Calculated properties

Formula  Space group  System  Method  Density of states within about 0.4 eV of the Fermi level [states/eV per atom]
TiMo2TaSe8  Pmm2  Sb substituting for Mo (site 2 of 2), 1 in 8  rVV10  0.544